Computed values

| formula | symmetry | case | functional | specific surface energy [J/m2] |
|---|---|---|---|---|
| triclinic Ca6Pt5RhF24 | #2 | (20-1) face | DFT-r2SCAN | 0.5 |